Simulation summary

Formula & Case & Functional & Remark & Intrinsic Ec from the steepest slope of the path (forward) [MV/cm] & Backward-switching intrinsic Ec, from the steepest gradient of the energy–polarization path [MV/cm] \\
\hline
polar o-Hf0.5Zr0.5O2 with 3.12% of the cations replaced by Be and 1.56% of the O sites left vacant as compensation & (001) film at 0% biaxial strain, one quasi-random Zr16Hf15BeO63 cell, uniform polarization reversal through the tetragonal structure & LDA & the same calculation in r2SCAN+rVV10 missed its lab check; the tetragonal structure is distorted; real films switch at far lower fields & 11.2 & 8.9 \\
wurtzite Al0.75Sc0.25N with substitutional Ca (2.08% of cations) and substitutional O (2.08% of anions) & stress-free, one quasi-random Al35Sc12CaN47O cell, uniform polarization reversal through the layered hexagonal structure & LDA & the same calculation in r2SCAN+rVV10 missed its lab check; real films switch at far lower fields & 13.2 & 13.0 \\
wurtzite AlN co-doped with Ca (8.33% of cation sites) and Hf (8.33% of cation sites) & (0001) film at +3% biaxial strain, one quasi-random Al40Ca4Hf4N48 cell, uniform polarization reversal through the layered hexagonal structure & r2SCAN & the same calculation in r2SCAN+rVV10 missed its lab check; real films switch at far lower fields & 19.8 & 19.1 \\
polar orthorhombic (Pca21) HfO2 with Ca on 3.12% of the cation sites and Nb on 6.25% of the cation sites & stress-free, one quasi-random Hf29Nb2CaO64 cell, uniform polarization reversal with the polar and spacer layers swapping roles & r2SCAN+rVV10 & this method missed its lab check; another path to the same state is lower; real films switch at far lower fields & 15.2 & 14.4 \\
wurtzite GaN with Li on 4.17% of the cation sites and Si on 8.33% of the cation sites & stress-free, one quasi-random Ga42Si4Li2N48 cell, uniform polarization reversal through the layered hexagonal structure & LDA & the same calculation in r2SCAN+rVV10 missed its lab check; real films switch at far lower fields & 41.8 & 43.0 \\
polar orthorhombic ZrO2 (space group Pca2_1) with 3.12% of the cations replaced by Si and 3.12% by Sn & stress-free, one quasi-random Zr30SiSnO64 cell, uniform polarization reversal with the polar and spacer layers swapping roles & r2SCAN+rVV10 & this method missed its lab check; real films switch at far lower fields & 6.0 & 5.9 \\
polar o-Hf0.5Zr0.5O2 with 6.25% of the cations replaced by Lu and 1.56% of the O sites left vacant as compensation & (111) film at -2% biaxial strain, one quasi-random Hf15Zr15Lu2O63 cell, uniform polarization reversal through the tetragonal structure & PBEsol & the same calculation in r2SCAN+rVV10 missed its lab check; real films switch at far lower fields & 9.0 & 8.4 \\
wurtzite GaN with Zn on 8.33% of the cation sites and Ti on 8.33% of the cation sites & (0001) film at +2% biaxial strain, one quasi-random Ga40Zn4Ti4N48 cell, uniform polarization reversal through the layered hexagonal structure & LDA & the same calculation in r2SCAN+rVV10 missed its lab check; real films switch at far lower fields & 29.7 & 29.2 \\
polar o-Hf0.25Zr0.75O2 with 6.25% of the cations replaced by Sc and 1.56% of the O sites left vacant as compensation & stress-free, one quasi-random Zr23Hf7Sc2O63 cell, uniform polarization reversal through the tetragonal structure & LDA & the same calculation in r2SCAN+rVV10 missed its lab check; real films switch at far lower fields & 9.2 & 8.7 \\
polar o-Hf0.25Zr0.75O2 with 6.25% of the cations replaced by Gd and 1.56% of the O sites left vacant as compensation & stress-free, one quasi-random Zr23Hf7Gd2O63 cell, uniform polarization reversal with the polar and spacer layers swapping roles & LDA & the same calculation in r2SCAN+rVV10 missed its lab check; real films switch at far lower fields & 7.9 & 5.8 \\
wurtzite-type BeO with magnesium substituted on 8.33% of the cation sites & stress-free, one quasi-random Be44Mg4O48 cell, uniform polarization reversal through the layered hexagonal structure & r2SCAN+rVV10 & this method missed its lab check; real films switch at far lower fields & 46.0 & 45.7 \\
noncentrosymmetric orthorhombic Pca2₁ polymorph of ZrO2 & (101) film at +3% biaxial strain, uniform polarization reversal through the tetragonal structure & LDA & the same calculation in r2SCAN+rVV10 missed its lab check; the tetragonal structure is distorted; real films switch at far lower fields & 8.5 & 7.7 \\
polar orthorhombic (Pca21) Hf0.5Zr0.5O2 with Sr on 3.12% of the cation sites and W on 3.12% of the cation sites & stress-free, one quasi-random Hf15Zr15SrWO64 cell, uniform polarization reversal with the polar and spacer layers swapping roles & LDA & the same calculation in r2SCAN+rVV10 missed its lab check; real films switch at far lower fields & 12.1 & 11.1 \\
polar o-HfO2 with 6.25% of the cations replaced by In and 1.56% of the O sites left vacant as compensation & (001) film at -2% biaxial strain, one quasi-random Hf30In2O63 cell, uniform polarization reversal with the polar and spacer layers swapping roles & PBEsol & the same calculation in r2SCAN+rVV10 missed its lab check; real films switch at far lower fields & 15.7 & 13.8 \\
polar orthorhombic (Pca21) HfO2 with Mg on 3.12% of the cation sites and Ta on 6.25% of the cation sites & stress-free, one quasi-random Hf29Ta2MgO64 cell, uniform polarization reversal through the tetragonal structure & PBEsol & the same calculation in r2SCAN+rVV10 missed its lab check; real films switch at far lower fields & 16.5 & 16.7 \\
polar o-Hf0.75Zr0.25O2 with 12.5% of the cations replaced by Ga and 3.12% of the O sites left vacant as compensation & stress-free, one quasi-random Hf21Zr7Ga4O62 cell, uniform polarization reversal with the polar and spacer layers swapping roles & LDA & the same calculation in r2SCAN+rVV10 missed its lab check; real films switch at far lower fields & 9.5 & 6.0 \\